First-principles data

At the GGA-PBEsol level, the band of the symmetric C-H stretch of CH3 bonded to Si (3 modes per cell) at the reacting site before the step O-SiMe3* + SiH2(NEt2)2 → O-SiH2(NEt2)* + SiMe3(NEt2) (earlier: SiMe3(NMe2) binds at O-H and loses NMe2 as HNMe2) on hydroxylated (101) face of α-cristobalite SiO₂ with 4.9 OH nm⁻² present as single silanols (cell covering 1.6 square nanometres) (remark: not checked against measurements; rough, from few k-points) shows an IR band intensity per simulation cell (sum over both field directions parallel to the surface) of 6.8 km/mol.

At the harmonic transition-state theory on RPBE//rev-vdW-DF2 level, the reaction Sc(Me-amd)Cp2* → Sc(CH3NC(CH3)NCH2)Cp2* + H* on Al/Sc-terminated Al3Sc(111) precovered with 10.3 Sc per nm² (2.03 nm² cell, Me-amd: N,N'-dimethylacetamidinate) (remark: the program warned about an electronic state; an adsorbate's ring lies on the surface, and has nearly left its metal; an adsorbed state may be short-lived; it may split as it lands; may be too fast, as any rise to the separated fragments isn't counted; further bonds break past the saddle) shows a log10 of the forward rate constant in s⁻¹ at 200 °C of 12.0, a log10 of the forward rate constant in s⁻¹ at 300 °C of 12.2 and a log10 of the forward rate constant in s⁻¹ at 400 °C of 12.3.

According to rev-vdW-DF2, Ti(CH3CH(CH2)O)(CH3CH(CH3)O)3 adsorbed on Si/Ti-terminated Ti5Si3(0001) (remark: this method missed its lab check; the program warned about an electronic state) has an E_f (vs. Ti(s), CH₄(g), H₂O(g), H₂(g)) of 0.57 eV.

At the ωB97M-V//ωB97X-D3(BJ) level, the gas-phase dissociation CrO2H(NMe2)⁺ (rearranged) → CrO2(NMe2)⁺ + H (remark: not checked against measurements; unsure, as CCSD(T) disagrees; the double hybrid and the other functionals disagree; spin-contaminated) shows a dissociation energy D_0 of 4.49 eV.

At the GGA-PBEsol level, randomly placed Ta atoms on Rh sites in Rh (Fm-3m) (12.0 per 100 lattice sites) shows an RMS atomic displacement from lattice sites of 0.06 Å and a largest eigenvalue of the strain tensor relative to the volume-matched perfect crystal, in any cell, accurate to within 2 points of 0.2 %.

At the LAK on r²SCAN geometries level, an O atom (bonded to 2 In and 2 Zn; 2.68 Å from the defect) at an O vacancy (charge +2; the missing O was bonded to 2 In and 2 Zn; nearest metals In at 2.4 Å, In at 2.4 Å, Zn at 2.6 Å, Zn at 3.4 Å and Zn at 3.5 Å) in amorphous In-Ga-Zn-O (In:Ga:Zn = 2:1:3) (remark: such values missed their lab check; a learned potential made the glass) shows a ¹⁷O QCC (C_Q) of -1.61 MHz.

According to DD-PBE0 on r²SCAN geometries, Ag interstitial in a-LaAlO₃ (q = +1, midgap Fermi level, mean over the most stable site in each supercell) (remark: not checked against measurements; a learned potential made the glass) has a formation energy with μ_Ag set to the energy of an isolated Ag atom of -1.28 eV.

At the transition-state theory on r²SCAN+rVV10 level, Ni/Au(111) (single adatom, B step, triangular microfacet) (remark: this method missed its lab check on barriers; the adatom is metastable, as it's lower once it enters or rearranges the surface; the prefactor is assumed, and may be tenfold off; only a scale, as the barrier is under 3 kT) shows a step-edge exchange rate per path for adatom descent at 250 °C of 1.5e+11 s⁻¹ and a step-edge exchange rate per path for adatom descent at 400 °C of 2.5e+11 s⁻¹.

At the r²SCAN+rVV10 level, a 4-atom indium cluster on the bare (001) face of β-Mo₂N (non-reacted adsorption configuration) (remark: this method missed its lab check; the slab's magnetism may be an artefact) shows an energy of the heaped or upright form relative to the flat-lying form of 0.72 eV.

At the PBEsol on HSE06 geometries level, the point defect Nb_{Ga} in wurtzite gallium mononitride (P6₃mc, #186) (charge +1, spin 1/2, about C1 symmetry, nucleus: Ga with 4 N at 1.93 to 1.98 Å, 3.16 Å from the atom with the most spin) shows an e²qQ/h for ⁶⁹Ga of 15.4 MHz and a spin-up minus spin-down electron count in the atom's Voronoi cell of 0.009 electrons.

According to DD-r²SCAN, the point defect N_{O} in hafnium(IV) silicate (I4₁/amd, #141) (total spin moment of 1 μB in the +2 charge state and 0 μB in the +1 charge state, with a metastable structure in the +1 charge state) (remark: one charge is never the lowest (negative U); the same atoms are lower as another defect; such values missed their lab check) has a 0 K emission peak width (FWHM) for capture of a CBM electron by the +2 charge state of 0.64 eV and an emission bandwidth at 0 K for hole capture by a center of charge +1 of 0.62 eV.

According to RPBE//rev-vdW-DF2, SiH₃SiH₂SiH₂ on Ni/Si-terminated NiSi(111) at an initial Ni adatom coverage of 7.8 × 10¹⁴ cm⁻² (1.16 nm² of surface per periodic cell) (remark: the same calculation in rev-vdW-DF2 missed its lab check on clean surfaces; an adsorbate has partly split; an adsorbed state may be short-lived) has a formation energy relative to SiH₄(g) and H₂(g) of -2.44 eV and an adsorption energy relative to that on the clean surface (positive = destabilized) of -2.32 eV.

According to r²SCAN, GaSb (F-43m) with a substitutional germanium concentration of 1.1×10²¹ cm⁻³ (6.25% of the gallium sublattice) (ordered doping with neutral centers, lattice parameters constrained to undoped r2SCAN+rVV10 values, excluding spin-orbit coupling) (remark: not checked against measurements) has a Fermi level relative to the conduction band minimum in the rigid-band model of the undoped host with the same number of electrons of 0.659 eV and a Fermi-level density of states N(EF) for the same number of electrons in rigid host bands of 6.5e+21 per eV per cm³.

According to HSE06 on r²SCAN geometries, an In atom (neighbours O at 2.03, 2.07, 2.15, 2.21 and 2.33 Å; nearest metal In at 3.10 Å; 2.47 Å from the defect) at an O vacancy (charge +2; the missing O was bonded to 3 In; nearest metals In at 1.9 Å, In at 2.2 Å, In at 2.5 Å, In at 3.0 Å and In at 3.2 Å) in amorphous indium-zinc oxide (2:1 In:Zn) (remark: such values missed their lab check, which had only other elements; a learned potential made the glass) has a quadrupole coupling constant C_Q of ¹¹⁵In of -276 MHz and an EFG asymmetry parameter η of 0.33.

At the r²SCAN+rVV10//rev-vdW-DF2 level, the Al(CH₃)₂Cl* → Al(CH₃)₂* + Cl* step on the (101) face of Al/Cu-terminated θ-CuAl₂ (remark: the same calculation in rev-vdW-DF2 missed its lab check; the top lies below the separated reactants or products) shows an Ea from the adsorbed reactant of 0.03 eV and a transition-state energy relative to the gas-phase reactant of -1.45 eV.

At the HSE06 on r²SCAN geometries level, a Ga atom (bonded to 5 O; 2.61 Å from the defect) at an O vacancy (charge +2; the missing O was bonded to 3 In and 1 Ga; nearest metals In at 2.1 Å, In at 2.2 Å, In at 2.6 Å, Ga at 2.6 Å and In at 3.6 Å) in amorphous In-Ga oxide (In:Ga = 3:1) (remark: such values missed their lab check; a learned potential made the glass) shows a C_Q(⁷¹Ga) of -18.2 MHz.

At the r²SCAN level, an O atom (bonded to 3 In and 1 Ga; 2.61 Å from the defect) at an O vacancy holding one H (charge -1; as H on metal; the missing O was bonded to 2 Ga; nearest metals Ga at 1.4 Å, Ga at 1.7 Å, Ga at 2.6 Å, In at 2.9 Å and In at 3.5 Å) in amorphous indium-gallium oxide (1:2 In:Ga) (remark: such values missed their lab check; a learned potential made the glass; metals trap two of the electrons, and in HSE06 such forms are almost never as stable as charge +1) shows a ¹⁷O QCC (C_Q) of 3.45 MHz and an EFG asymmetry parameter η of 0.56.

At the r²SCAN+rVV10 level, a shorted capacitor of polar (Pca21) Hf0.5Zr0.5O2 (001) between Si-ended CoSi2(001) electrodes (8 cation planes thick, ordered alloy, fluorite-type CoSi2 strained to fit the film, abrupt single-domain model, polarization counted from cubic fluorite, with 1/2 O added for each outermost cation at its top interface, polarized away from the top interface) (remark: not checked against measurements) shows an average out-of-plane polar cation–anion displacement in the bulk of 0.29 Å.

According to r²SCAN+rVV10, the reaction SbH3(g) → SbH2* + H* (dissociative adsorption; SbH2 goes to the Al atom and H to the As atom) at two bonded surface atoms (bare Al and bare As) on pristine (110) facet of AlAs (calculated in a cell of 1.36 square nanometers) (remark: charges from the smooth valence density) has a Σq_Bader over the gas-derived atoms at the TS of -0.57 e and a summed Bader charge of the atoms from the gas phase in the adsorbed-product state of -0.82 e.

At the r²SCAN level, an O atom (bonded to 4 In; 3.28 Å from the defect) at an O vacancy holding one H (charge +1; as H on metal; the missing O was bonded to 4 In; nearest metals In at 2.1 Å, In at 2.2 Å, In at 2.3 Å, In at 2.8 Å and In at 3.8 Å) in amorphous In-Ga-Zn-O (In:Ga:Zn = 4:1:1) (remark: such values missed their lab check; a learned potential made the glass) shows a ¹⁷O QCC (C_Q) of -3.08 MHz and an EFG asymmetry parameter η of 0.20.

At the rev-vdW-DF2 level, the reaction Ru(C2H5)Cp(CO)2* → Ru(C2H5)(CO)2* + (Cp)* on Ru(0001) precovered with 10.1 O per nm² (1.59 nm² of surface per periodic cell) (remark: this method missed its lab check on clean surfaces' barriers; a lower path may have been missed; DFT didn't follow the whole path) shows an Ea from the adsorbed reactant of 1.75 eV and a transition-state energy relative to the gas-phase reactant of 0.52 eV.

According to CCSD(T)//ωB97X-D3(BJ), the gas-phase dissociative electron attachment e⁻ + GaMe2(NC4H8) → GaMe(NC4H8) + CH3⁻ (ligand: pyrrolidino) (remark: not checked against measurements) has a 0 K thermochemical limit for the reaction of 3.26 eV.

According to HSE06 ΔSCF on r²SCAN+rVV10 geometries, a C atom (bonded to 3 H and C) of intact adsorbed RuCpEt(CO)2 on hydroxylated m-HfO₂(1̄11) with terminal and bridging OH coverages of 2.3 and 2.3 nm⁻² (adsorbed at a surface density of 0.76 × 10¹⁴ per cm²) (remark: not checked against measurements) has a core-level C 1s binding-energy shift (relative to C bonded to 3 H and C in gaseous RuCpEt(CO)2) of -0.40 eV.

At the LAK with a full core hole on r²SCAN geometries level, an O atom (neighbours In at 2.12 Å (which has 6 O), In at 2.14 Å (6 O), In at 2.16 Å (5 O)) in In₂O₃ with an amorphous structure (undefected host, quenched structure no. 6, broadening width 1 eV, energies corrected to reproduce the experimental peak in ZnO) (remark: such values missed their lab check; a learned potential made the glass) shows a rising-edge energy at 0.25 Mb in the O K-edge absorption spectrum of 531.19 eV, a center of gravity of the O K-edge absorption from 528 to 548 eV of 537.86 eV, a location of the 1st of 2 maxima in the O K-edge absorption cross-section of 533.1 eV and an energy of the 2nd of 2 maxima in the oxygen K-edge X-ray absorption spectrum of 538.3 eV.

According to rev-vdW-DF2, AlH(CH₃) on Al₃Ti(110) with Al termination and an F precoverage of 15.0 per nm² (1.4 nm² of surface per periodic cell) (remark: the surface itself rearranges; the layer has a lower arrangement that the search missed; may include a further rebuilding of the surface) has an adsorbate Al–C bond length of 1.95 Å, an adsorbate C–H bond length of 1.10 Å and an adsorbate Al–H bond length of 1.58 Å.

At the PBE0-D3(BJ)//ωB97X-D3(BJ) level, the gas-phase protolysis Pt(CH3)2(cod) + H2O2 → Pt(CH3)(OOH)(cod) + CH4 (cod: 1,5-cyclooctadiene) (remark: the same calculation in ωB97M-V missed its lab check on transition metals' reaction enthalpies) shows a ΔH of reaction at 298 K of -48.5 kJ/mol.

At the r²SCAN level, the point defect W_{Ti} in antiferrodistortive strontium titanium trioxide (μ_tot(q = +2) = 0 μB, μ_tot(q = +1) = 1 μB) (remark: one charge would lose its carrier to a band; depends on the cell's size; may include a distortion of the host itself; such barriers missed their lab check, and real ones can be far lower) shows a classical electron-capture energy barrier from the crossing of the configuration-coordinate curves, initial charge +2 of 0.15 eV and a ΔEb for e⁻ capture (Marcus), initial charge state +2 of 0.15 eV.

According to HSE, the point defect Os_{Sn} in rutile tin(IV) oxide (charge +1, spin 3/2, about D2h symmetry) has a combined contribution of all oxygen atoms to the net spin magnetisation of 0.82 electrons, a combined contribution of all osmium atoms to the net spin magnetisation of 2.12 electrons and a combined contribution of all tin atoms to the net spin magnetisation of 0.06 electrons.

According to HSE, N on O's site with added H near the interface of amorphous Al2O3 on β-Ga2O3(-201) (interface 1, 3.3 Å deep in β-Ga₂O₃) (remark: one site in one model; the passivant doesn't stay bonded at the defect; this method missed its lab check) has a Fermi-contact term A_iso for N-14, atom of highest spin density, q = +5 of 13.8 MHz.

At the LAK on r²SCAN geometries level, Te-substituted Si₃Ge (P-4m2, 0.521% of Si atoms replaced, dopant density 1.9×10²⁰ cm⁻³) (chemically ordered alloy, neutral supercell dopants, site coordinated by 2 Si + 2 Ge, host r2SCAN lattice constants, mm2 site symmetry, SOC neglected) (remark: not checked against measurements; another form is close in energy, and other methods may prefer it) shows a net magnetic moment per dopant of 0.78 μ_B, a Te magnetic moment of 0.02 μ_B and a moment carried by the atoms neighbouring tellurium of 0.21 μ_B.

According to r²SCAN, Ta-site V in amorphous Cu₅₀Ta₅₀ (mean value over the sites sampled) (remark: a learned potential made the glass) has a net atomic charge of V from Bader analysis of 0.64 e, an atomic volume of V from Bader analysis of 12.1 Å^3, a magnetic moment per V atom of 0.7 μ_B and a nearest-neighbor distance of V of 2.46 Å.

According to r²SCAN on HSE06 geometries, the point defect Ca_{Al} in sapphire (aluminum(III) oxide) (charge +1, spin 1, about C1 symmetry, nucleus: Al with 6 O at 1.85 to 1.97 Å, 1.87 Å from the atom with the most spin) has a ²⁷Al CQ of 1.17 MHz and a spin-up minus spin-down electron count in the atom's Voronoi cell of -0.004 electrons.